When WCu in P4/nmm is calculated with DFT (r2SCAN), the density ρ is 14.73 g cm⁻³, the formation energy ΔEcp relative to the most competing phases is 67 meV/atom, the cohesive energy Ec is 5.86 eV atom⁻¹ and the total DOS at the Fermi energy is 0.34 per eV per atom.